- non-crystalline InGaZnO₄, In atom (bonded to 5 O; 3.43 Å from the defect) at interstitial H (charge +1; as a hydroxyl; nearest metals Zn at 2.3 Å, Ga at 2.5 Å, Zn at 2.6 Å, Ga at 2.7 Å and Zn at 3.4 Å): LAK on r²SCAN geometries (remark: such values missed their lab check, which had only other elements; a learned potential made the glass) ¹¹⁵In NMR quadrupolar coupling parameter C_Q 308 MHz